Simulation summary

tetragonal LuOBr [P4/nmm, tetragonal] | r2SCAN+rVV10 | Pugh ratio (K/G): 1.46 | longitudinal wave speed c$_L$: 3.27 km s⁻¹ | transverse acoustic velocity: 1.96 km s⁻¹ | Debye sound velocity v$_D$: 2.17 km s⁻¹ | Debye temp.: 240 K | κ$_L$,min: 0.55 W m-1 K-1
orthorhombic Cu$_2$Ba$_2$As$_3$ [Cmcm, orthorhombic] | r2SCAN+rVV10 | average atomic basin volume of barium from Bader analysis: 26.6 Å3 | average atomic basin volume of copper from Bader analysis: 17.0 Å3 | average atomic basin volume of arsenic from Bader analysis: 28.8 Å3
CaMnTi2N4 [Cmcm] | HSE06 hybrid DFT | calculated band gap: 0.00 eV
C14H6AgN7O3 [Cm, #8] | r2SCAN+rVV10 | electron effective mass m$_e$* at 14° to [101]: 1.8 m_0 | electron effective mass m$_e$* at 9° to [10$\bar{1}$]: 9.0 m_0 | electron effective mass along b: 25 m_0